{"compound": "YTi2Rh3", "space_group": "P4/mmm", "method": "hybrid DFT (HSE06)", "computed band gap [eV]": 0.00}
{"compound": "VTaMoRu", "space_group": "No. 99", "method": "hybrid DFT (HSE06)", "computed band gap [eV]": 0.00}
{"compound": "Hf2Ti2CN3", "space_group": "P4mm", "method": "optB88-vdW", "computed band gap [eV]": 0.00}
{"compound": "ZrSn", "space_group": "No. 123", "method": "BEEF-vdW", "computed band gap [eV]": 0.00}